First-principles data

1. α-cristobalite SiO2(101) with 4.9 single silanols per nm², band of the symmetric Mo-Cl stretch of Cl bonded to Mo (mixed with the Mo-S stretch of SH bonded to Mo; one mode per cell) at the reacting site after the step O-MoCl4* + H2S → O-MoCl3(SH)* + HCl (earlier: MoCl5 binds at O-H and loses Cl as HCl), 1.6 nm² cell: rev-vdW-DF2 (remark: such values missed their lab check in r2SCAN+rVV10; the product may have lower forms) wave number (harmonic) 386 1/cm